DFT results

transition-state theory with Eckart tunneling on PBE0-D3(BJ)//ωB97X-D3(BJ) predicts that the gas-phase insertion MoH2Cp2 + SiH2 → MoH(SiH3)Cp2 (remark: the same calculation in ωB97M-V missed its lab check on rates; in ωB97M-V at 300 °C it's limited by collisions, so only an upper bound; overstated, as the saddle lies below the reactants; may be far slower at low pressure) has a log10 of the high-pressure-limit rate constant (cm³ molecule⁻¹ s⁻¹) at 100 °C of -9.4, a log10 of the high-pressure-limit rate constant (cm³ molecule⁻¹ s⁻¹) at 200 °C of -9.3, a log10 of the high-pressure-limit rate constant (cm³ molecule⁻¹ s⁻¹) at 300 °C of -9.3 and a log10 of the high-pressure-limit rate constant (cm³ molecule⁻¹ s⁻¹) at 400 °C of -9.2.
ωB97M-V//ωB97X-D3(BJ) predicts that the gas-phase dissociative electron attachment e⁻ + RhCp(C2H4)2 → Rh(C2H4)2 + Cp⁻ (remark: not checked against measurements) has a reaction threshold energy from thermochemistry at 0 K of 1.55 eV.